Calculated properties

orthorhombic In9Rh4Zr11 in Cmmm, orthorhombic
functional: DFT-r2SCAN
electrons per atom (filled shells, In 5p): 2.3
band centre from the Fermi level (filled shells, In 5p): -2.82 eV

rhombohedral Ni3TlK2F12 in R-3m, rhombohedral
functional: r2SCAN+U
electrons per atom (filled shells, Ni 3d): 8.0
band centre from the Fermi level (filled shells, Ni 3d): -2.38 eV
electrons per atom (filled shells, F 2p): 5.7
band centre from the Fermi level (filled shells, F 2p): -3.24 eV

tetragonal In2Cu2PdFeZr2 in P-4m2, tetragonal
functional: DFT-r2SCAN
electrons per atom (filled shells, Zr 4d): 3.2
band centre from the Fermi level (filled shells, Zr 4d): -2.18 eV
electrons per atom (filled shells, Fe 3d): 6.8
band centre from the Fermi level (filled shells, Fe 3d): -1.78 eV
electrons per atom (filled shells, Pd 4d): 9.3
band centre from the Fermi level (filled shells, Pd 4d): -3.48 eV

Ti3BiN in Cmcm
functional: DFT-r2SCAN
electrons per atom (filled shells, Ti 3d): 2.8
band centre from the Fermi level (filled shells, Ti 3d): -2.01 eV
electrons per atom (filled shells, Bi 6s): 1.7
band centre from the Fermi level (filled shells, Bi 6s): -12.05 eV
electrons per atom (filled shells, Bi 6p): 3.7
band centre from the Fermi level (filled shells, Bi 6p): -3.75 eV